Relaxed structures from a DFT study of the aqueous equilibrium [Mo(OH)4(H2O)2] + H4SiO4 ⇌ [Mo(H3SiO4)(OH)3(H2O)] + 2 H2O; ligand, in any protonation state: silicate

They can include metastable forms and fragments. Learned potentials proposed many of the starting structures.

A dissolved species (10 H, 1 Mo, 9 O and 1 Si atoms, triplet), relaxed in B3LYP-D4 in a continuum of water:
21
pbc="F F F"
Mo -0.172 0.436 -1.17
O 2.528 -0.989 2.371
Si 1.111 -0.917 1.552
O 1.067 0.191 0.378
O 0.753 -2.401 0.956
O -0.026 -0.395 2.638
O 0.286 2.611 -1.078
O -0.542 -1.554 -1.207
O -1.631 0.618 0.615
O 1.085 0.307 -2.605
O -1.816 0.928 -2.076
H 3.279 -1.434 1.95
H -0.3 -0.976 3.363
H -0.461 3.215 -1.227
H 0.714 2.914 -0.258
H 0.204 -2.304 0.124
H -1.47 -1.784 -1.373
H -1.244 0.411 1.496
H -2.073 1.478 0.698
H 1.195 -0.587 -2.971
H -2.487 0.233 -2.178

A dissolved species (8 H, 1 Mo, 8 O and 1 Si atoms, triplet), relaxed in B3LYP-D4 in a continuum of water:
18
pbc="F F F"
Mo 0.007 1 0.856
O -0.622 -0.789 0.175
Si -0.474 -1.753 -1.085
O 0.372 -3.141 -0.817
O -1.969 -2.249 -1.551
O 0.282 -0.864 -2.263
O 0.638 2.998 1.572
O 0.882 1.444 -0.782
O 1.007 0.156 2.26
O -1.787 1.603 1.167
H 0.634 -1.299 -3.054
H -2.039 -2.95 -2.215
H 1.588 3.199 1.528
H 0.352 3.254 2.466
H 1.314 -3.066 -0.6
H -2.476 0.949 0.956
H 0.815 0.745 -1.471
H 1.476 0.765 2.857

A dissolved species (10 H, 1 Mo, 9 O and 1 Si atoms, triplet), relaxed in B3LYP-D4 in a continuum of water:
21
pbc="F F F"
Mo -0.229 0.342 -1.174
O 2.584 -1.021 2.297
Si 1.145 -0.967 1.516
O 1.059 0.136 0.339
O 0.788 -2.456 0.935
O 0.033 -0.451 2.631
O 0.283 2.504 -1.135
O -0.635 -1.643 -1.174
O -1.638 0.524 0.645
O 0.966 0.102 -2.652
O -1.888 0.877 -2.028
H 3.327 -1.466 1.863
H -0.206 -1.027 3.372
H -0.444 3.127 -1.303
H 0.721 2.815 -0.324
H 0.204 -2.371 0.126
H -1.583 -1.849 -1.17
H -1.229 0.33 1.518
H -2.09 1.379 0.73
H 1.425 0.906 -2.948
H -2.593 0.209 -2.067

A dissolved species (10 H, 1 Mo, 9 O and 1 Si atoms, triplet), relaxed in B3LYP-D4 in a continuum of water:
21
pbc="F F F"
Mo -0.21 0.267 -1.22
O 2.642 -1.042 2.224
Si 1.175 -0.96 1.5
O 1.07 0.124 0.307
O 0.881 -2.472 0.952
O 0.016 -0.457 2.579
O 0.251 2.441 -1.225
O -0.568 -1.726 -1.171
O -1.642 0.458 0.578
O 1.004 0.019 -2.681
O -1.869 0.749 -2.105
H 2.922 -0.303 2.785
H -0.217 -1.023 3.331
H -0.494 3.045 -1.386
H 0.699 2.774 -0.429
H 0.295 -2.422 0.143
H -1.51 -1.956 -1.173
H -1.236 0.269 1.455
H -2.089 1.316 0.655
H 1.445 0.828 -2.994
H -2.566 0.072 -2.126

A dissolved species (8 H, 1 Mo, 8 O and 1 Si atoms, singlet), relaxed in B3LYP-D4 in a continuum of water:
18
pbc="F F F"
Mo 1.129 0.2 0.62
O -0.315 0.54 -0.78
Si -1.062 -0.356 -1.891
O -0.412 -0.219 -3.402
O -2.632 0.13 -2.087
O -0.985 -1.95 -1.52
O 2.663 0.355 -0.065
O 1.346 -0.141 2.703
O 0.555 -1.732 0.541
O 0.449 2.144 1.166
H -0.479 0.64 -3.844
H -3.168 0.233 -1.288
H -0.417 -2.081 -0.7
H 1.24 -1 3.148
H 1.246 0.555 3.374
H 0.766 -2.299 1.299
H 0.364 2.463 2.08
H -0.286 2.516 0.645

A dissolved species (10 H, 1 Mo, 9 O and 1 Si atoms, singlet), relaxed in B3LYP-D4 in a continuum of water:
21
pbc="F F F"
Mo -1.171 -0.125 -0.463
O 0.165 0.75 0.829
Si 0.945 0.284 2.139
O -0.027 0.479 3.452
O 1.364 -1.323 2.111
O 2.3 1.186 2.413
O -0.352 -1.931 -0.214
O -1.231 1.948 -1.188
O -2.666 -0.09 0.341
O 0.715 0.078 -1.984
O -1.937 -1.108 -2.265
H 2.264 -1.555 1.835
H 2.894 1.354 1.667
H 0.288 0.142 4.304
H 0.565 0.631 -2.767
H 0.235 -1.972 0.561
H -1.245 2.175 -2.131
H -1.628 -2.018 -2.416
H -1.919 -0.662 -3.127
H 1.015 -0.778 -2.328
H -0.575 2.533 -0.768

A dissolved species (6 H, 1 Mo, 7 O and 1 Si atoms, singlet), relaxed in B3LYP-D4 in a continuum of water:
15
pbc="F F F"
Mo -0.518 0.935 -0.351
O -0.865 -0.588 0.986
Si -0.458 -1.771 -0.069
O 0.62 -2.856 0.545
O 0.099 -0.804 -1.262
O -1.702 -2.7 -0.615
O -1.93 1.575 -1.017
O 1.162 1.837 -1.277
O 0.034 2.081 1.343
H 1.381 -2.505 1.032
H -1.918 -3.512 -0.133
H 1.745 2.483 -0.842
H 1.682 1.377 -1.958
H -0.12 1.755 2.246
H 0.788 2.694 1.372

A dissolved species (8 H, 1 Mo, 8 O and 1 Si atoms, singlet), relaxed in B3LYP-D4 in a continuum of water:
18
pbc="F F F"
Mo 0.541 0.376 1.335
O 0.174 -0.522 -0.642
Si -1.249 -0.928 -1.468
O -1.068 -0.582 -3.048
O -1.473 -2.542 -1.372
O -2.399 -0.024 -0.813
O 0.828 2.127 2.256
O 0.514 -0.88 2.467
O 2.539 0.586 0.624
O -1.317 1.12 1.117
H 0.992 -0.844 -1.061
H -0.709 -1.248 -3.654
H -1.578 -2.959 -0.503
H -2.099 0.542 -0.001
H 1.756 2.38 2.388
H 2.888 0.233 -0.211
H 3.173 1.248 0.951
H -1.515 1.918 1.634

A dissolved species with 12 outer waters (34 H, 1 Mo, 21 O and 1 Si atoms, triplet), relaxed in B3LYP-D4 in a continuum of water:
57
pbc="F F F"
Mo 0.27 0.022 -0.72
O 3.691 -1.385 2.111
Si 2.128 -1.355 1.653
O 1.873 -0.321 0.428
O 1.714 -2.883 1.233
O 1.161 -0.8 2.882
O 0.952 2.107 -0.966
O -0.357 -1.871 -0.324
O -0.54 0.655 1.353
O 0.976 -0.472 -2.42
O -1.517 0.659 -1.232
H 4.066 -0.517 2.407
H 0.646 -1.463 3.437
H 0.24 2.746 -0.706
H 1.775 2.324 -0.472
H 0.935 -2.869 0.629
H -1.207 -2.053 -0.771
H -0.002 0.226 2.068
H -0.459 1.613 1.487
H 1.288 0.284 -2.979
H -2.209 -0.043 -1.225
O -0.851 -1.02 -4.493
H -0.206 -1.059 -3.754
H -1.159 -0.09 -4.446
O -1.862 -2.615 1.909
H -2.453 -1.831 1.964
H -1.244 -2.372 1.177
O -0.323 -2.576 4.114
H -0.962 -2.635 3.349
H -0.838 -2.225 4.856
O -1.416 3.249 -0.355
H -1.788 3.887 -0.981
H -1.708 2.363 -0.676
O 4.378 1.18 2.817
H 5.169 1.383 3.339
H 3.605 1.396 3.398
O -3.037 -2.527 -3.925
H -2.242 -1.988 -4.182
H -3.757 -2.198 -4.485
O 1.38 1.655 -4.155
H 1.794 2.407 -3.707
H 0.411 1.815 -4.073
O -3.188 -0.153 1.819
H -3.461 0.22 2.671
H -2.299 0.23 1.649
O 3.452 1.875 0.187
H 3.011 0.994 0.234
H 3.856 1.951 1.074
O -3.025 -1.662 -1.352
H -3.798 -1.953 -0.846
H -3.151 -2 -2.275
O 2.042 1.477 4.194
H 1.642 0.676 3.781
H 1.508 2.218 3.87
O -1.361 1.651 -3.772
H -2.051 2.3 -3.969
H -1.492 1.377 -2.828

A dissolved species with 12 outer waters (34 H, 1 Mo, 21 O and 1 Si atoms, triplet), relaxed in B3LYP-D4 in a continuum of water:
57
pbc="F F F"
Mo 0.314 0.578 -1.2
O 3.641 0.001 2.014
Si 2.138 -0.228 1.421
O 1.838 0.707 0.131
O 1.952 -1.813 1
O 1.008 0.216 2.542
O 0.384 2.763 -1.424
O 0.204 -1.451 -0.94
O -0.864 0.841 0.756
O 1.309 0.324 -2.801
O -1.516 0.754 -1.878
H 3.762 -0.388 2.918
H 0.85 -0.384 3.322
H -0.442 3.167 -1.071
H 1.154 3.165 -0.939
H 1.363 -1.867 0.188
H -0.546 -1.682 -0.361
H -0.312 0.78 1.577
H -1.363 1.681 0.763
H 1.431 1.133 -3.362
H -2.104 -0.035 -1.802
O -0.098 -0.899 -4.923
H 0.519 -0.601 -4.219
H -0.715 -0.142 -4.985
O 1.183 2.407 -4.593
H 1.286 3.277 -4.18
H 0.21 2.249 -4.613
O 0.738 -1.609 4.47
H 0.132 -1.452 5.233
H 0.29 -2.251 3.87
O -0.996 -2.744 -3.02
H -0.788 -2.175 -3.796
H -0.449 -2.34 -2.297
O -1.447 1.563 -4.469
H -1.564 1.329 -3.512
H -2.255 2.024 -4.738
O -2.19 -1.65 0.935
H -2.634 -1.731 0.062
H -1.874 -0.723 0.955
O -0.212 -3.12 2.347
H 0.598 -2.797 1.901
H -0.937 -2.668 1.861
O 2.637 3.287 -0.084
H 2.556 3.75 0.763
H 2.503 2.329 0.129
O 3.528 -1.258 4.455
H 3.781 -0.714 5.216
H 2.565 -1.431 4.575
O -3.062 -1.572 -1.713
H -2.433 -2.092 -2.281
H -3.935 -1.651 -2.126
O -2.185 3.01 -0.484
H -2.949 3.584 -0.642
H -2.27 2.245 -1.1
O -0.884 -1.09 6.636
H -1.108 -1.89 7.136
H -1.743 -0.717 6.38

A dissolved species with 12 outer waters (32 H, 1 Mo, 20 O and 1 Si atoms, triplet), relaxed in B3LYP-D4 in a continuum of water:
54
pbc="F F F"
Mo -0.197 0.99 0.475
O -0.258 -1.024 0.273
Si -0.295 -2.115 -0.893
O 0.604 -3.46 -0.572
O -1.843 -2.633 -1.091
O 0.272 -1.383 -2.26
O -0.157 3.153 0.639
O 0.464 1.212 -1.318
O 1.055 0.79 1.906
O -2.083 1.088 0.852
H 0.481 -1.935 -3.059
H -2.042 -3.411 -1.679
H 0.734 3.591 0.596
H -0.662 3.586 1.379
H 1.547 -3.29 -0.288
H -2.595 0.24 0.742
H 0.507 0.364 -1.821
H 1.414 1.614 2.33
O -3.694 3.275 0.969
H -3.752 3.669 0.085
H -3.135 2.464 0.853
O 2.921 2.421 -1.444
H 3.037 2.805 -2.327
H 2.034 1.982 -1.466
O -2.257 -4.787 -2.664
H -1.319 -5.074 -2.771
H -2.55 -4.544 -3.555
O -1.712 4.255 2.531
H -2.532 4.096 1.996
H -1.663 5.21 2.684
O -3.552 -1.185 0.496
H -4.361 -0.972 0.007
H -3.024 -1.753 -0.115
O 0.469 -5.204 -2.68
H 0.625 -4.704 -1.841
H 0.966 -6.033 -2.606
O 3.07 -2.836 0.225
H 2.916 -2.313 1.056
H 3.613 -3.592 0.496
O -2.094 1.67 3.704
H -1.916 2.621 3.58
H -2.135 1.343 2.784
O 2.212 2.997 3.035
H 1.571 3.508 3.551
H 2.34 3.514 2.207
O 2.337 4.153 0.527
H 2.469 5.078 0.272
H 2.656 3.597 -0.235
O 0.844 -3.025 -4.338
H 0.149 -3.023 -5.014
H 0.753 -3.894 -3.881
O 2.507 -1.412 2.464
H 1.975 -0.597 2.26
H 3.286 -1.091 2.943

A dissolved species with 12 outer waters (32 H, 1 Mo, 20 O and 1 Si atoms, triplet), relaxed in B3LYP-D4 in a continuum of water:
54
pbc="F F F"
Mo -1.122 1.504 1.041
O -1.003 -0.456 0.562
Si -0.68 -1.37 -0.706
O 0.34 -2.619 -0.374
O -2.075 -2.055 -1.252
O -0.015 -0.386 -1.853
O -1.211 3.595 1.593
O -0.374 2.053 -0.639
O 0.099 1.166 2.503
O -3.028 1.395 1.195
H 0.294 -0.792 -2.704
H -1.979 -2.601 -2.076
H -0.31 4.02 1.695
H -1.733 3.829 2.415
H 1.291 -2.368 -0.202
H -3.425 0.545 0.868
H -0.175 1.29 -1.235
H 0.278 1.942 3.062
O 2.529 0.663 1.131
H 1.702 0.773 1.651
H 2.483 1.363 0.461
O -1.352 -3.499 -3.455
H -0.856 -4.173 -2.933
H -0.641 -2.915 -3.797
O 0.835 -1.778 -3.993
H 1.684 -2.101 -3.59
H 1.077 -1.343 -4.824
O -4.178 -0.898 0.173
H -4.912 -0.666 -0.416
H -3.518 -1.346 -0.405
O 0.153 -5.026 -1.679
H 0.28 -4.19 -1.166
H 1.029 -5.231 -2.04
O 1.236 4.652 1.752
H 1.771 4.17 2.402
H 1.561 4.345 0.867
O -2.639 4.157 3.77
H -2.884 5.094 3.819
H -3.476 3.677 3.538
O -4.704 2.614 2.925
H -5.378 3.093 2.419
H -4.135 2.169 2.245
O 2.849 -1.803 -0.031
H 2.757 -0.905 0.374
H 3.373 -2.344 0.606
O 4.277 -3.414 1.689
H 3.71 -3.755 2.399
H 4.996 -2.956 2.153
O 3.032 -2.637 -2.659
H 3.889 -2.384 -3.033
H 3.027 -2.266 -1.744
O 1.734 3.779 -0.765
H 2.529 3.263 -0.967
H 0.988 3.128 -0.769
